Calculated properties

manganese cobalt germanide (Mn₆Co₅Ge) in Cmmm, (132) face
functional: r2SCAN
work function: 4.4 eV

Tc3Co in P63/mmc, (20-21) surface
functional: r2SCAN
work function: 4.9 eV

Ag₄Al₇ intermetallic in C2/m, (60-1) face
functional: r2SCAN
work function: 4.0 eV

NaTlBi₄ intermetallic in Cmcm, (120) face
functional: r2SCAN+rVV10
work function: 3.7 eV

V3Si2 in P4/mbm, (201) surface
functional: PBEsol
work function: 4.8 eV

tantalum molybdenum silicide (TaMo₄Si₃) in I4/mcm, (321) face
functional: r2SCAN
work function: 4.3 eV

LaIr3Ga2 in P6/mmm, (11-21) surface
functional: r2SCAN
work function: 4.3 eV

ZrTaCo₄ intermetallic in F-43m, (100) face
functional: r2SCAN
work function: 4.4 eV